- amorphous In-Ga-Zn oxide (In:Ga:Zn = 1:3:2), Ga atom (bonded to 5 O at 1.89 to 2.03 Å), defect-free, quenched sample 5: LAK on r²SCAN geometries (remark: such values missed their lab check; a learned potential made the glass) quadrupole coupling C_Q of ⁷¹Ga 19.6 MHz